[PBE0-D3(BJ)] gas-phase reaction WO2I2 + SiH4 → WO2HI + SiH3I (remark: not checked against measurements): reaction enthalpy at 298 K = 55.1 kJ mol⁻¹, reaction entropy at 298 K and 1 bar = 27 J/(mol K)
[ωB97M-V//PBE0-D3(BJ)] gas-phase reaction Mo(NMe2)6 → MoH(NMe2)5 + MeN=CH2 (remark: not checked against measurements): reaction enthalpy at 298 K = 152.2 kJ mol⁻¹, Gibbs free energy of reaction at 298 K and 1 bar = 84 kJ mol⁻¹, Gibbs free energy of reaction at 500 K and 1 bar = 39 kJ mol⁻¹, Gibbs free energy of reaction at 700 K and 1 bar = -5 kJ mol⁻¹
[PW6B95-D3(BJ)//ωB97X-D3(BJ)] the gas-phase reaction Ru(cyclo[CHCHCHCHN])(EtCp) + Si(OH)(NH2)3 → Ru(cyclo[CHCHCHCHN])(OSi(NH2)3) + EtCpH, second reactant: a molecular model of a silanol on nitride; surface modeled: silicon nitride; EtCpH: 1-ethylcyclopentadiene (remark: not checked against measurements; the new group bends back onto the metal, which a surface may not allow): enthalpy of reaction at 298 K = 202.4 kJ mol⁻¹
[ωB97M-V//PBE0-D3(BJ)] gas-phase reaction IrF6 + SiH4 → IrHF5 + SiH3F (remark: not checked against measurements): reaction enthalpy at 298 K = -135.5 kJ mol⁻¹, Gibbs free energy of reaction at 298 K and 1 bar = -148 kJ mol⁻¹, Gibbs free energy of reaction at 500 K and 1 bar = -156 kJ mol⁻¹, Gibbs free energy of reaction at 700 K and 1 bar = -164 kJ mol⁻¹
[ωB97M-V//PBE0-D3(BJ)] gas-phase reaction CH3C(CH2)OH → CH2CCH2 + H2O (remark: not checked against measurements): reaction enthalpy at 298 K = 119.5 kJ mol⁻¹
[ωB97M-V//PBE0-D3(BJ)] gas-phase reaction GeH3(OMe) → GeH4 + HCHO (remark: not checked against measurements): reaction enthalpy at 298 K = 102.2 kJ mol⁻¹, Gibbs free energy of reaction at 298 K and 1 bar = 64 kJ mol⁻¹, Gibbs free energy of reaction at 500 K and 1 bar = 38 kJ mol⁻¹, Gibbs free energy of reaction at 700 K and 1 bar = 12 kJ mol⁻¹
[ωB97M-V//PBE0-D3(BJ)] the gas-phase reaction BiH2(NEtMe) → BiH + HNEtMe (remark: not checked against measurements; spin-orbit coupling is treated only roughly): reaction enthalpy at 298 K = -24.7 kJ mol⁻¹, Gibbs free energy of reaction at 298 K and 1 bar = -67 kJ mol⁻¹, Gibbs free energy of reaction at 500 K and 1 bar = -95 kJ mol⁻¹, Gibbs free energy of reaction at 700 K and 1 bar = -123 kJ mol⁻¹
[CCSD(T)//PBE0-D3(BJ)] the gas-phase reaction In(NEtMe)3 → In(NHMe)(NEtMe)2 + C2H4 (remark: not checked against measurements): reaction enthalpy at 298 K = 76.5 kJ mol⁻¹